Computed values

Q: What does PET-OMAD-S (machine-learned potential) give for KLiCdTe2 [I-4m2]?
A: The elastic constant C44 is 3.20 GPa, the Voigt-Reuss-Hill Poisson ratio ν_VRH is 0.327, the polycrystalline P-wave velocity is 2.558 km s⁻¹, the transverse sound velocity vt of the polycrystalline aggregate is 1.298 km s⁻¹ and the Debye characteristic temperature from elastic data is 139.3 K.

Task: estimate the SevenNet-0 (machine-learned potential) result for MgSbO3 [R-3].
Answer: elastic constant C44 58.38 GPa, Voigt-Reuss-Hill Poisson ratio ν_VRH 0.302, polycrystalline P-wave velocity 6.527 km s⁻¹, transverse sound velocity vt of the polycrystalline aggregate 3.478 km s⁻¹ and Debye characteristic temperature from elastic data 496.1 K

Task: estimate the PET-OMat-S (machine-learned potential) result for VTaNb [P3m1].
Answer: elastic constant C44 28.39 GPa, Voigt-Reuss-Hill Poisson ratio ν_VRH 0.449, polycrystalline P-wave velocity 4.283 km s⁻¹, transverse sound velocity vt of the polycrystalline aggregate 1.301 km s⁻¹ and Debye characteristic temperature from elastic data 172.2 K

Q: What does PET-MAD-S 1.6+D3(BJ) (machine-learned potential) give for BaYO2Cl [P4mm]?
A: The elastic constant C44 is 14.40 GPa, the Voigt-Reuss-Hill Poisson ratio ν_VRH is 0.309, the polycrystalline P-wave velocity is 4.291 km s⁻¹, the transverse sound velocity vt of the polycrystalline aggregate is 2.257 km s⁻¹ and the Debye characteristic temperature from elastic data is 264.5 K.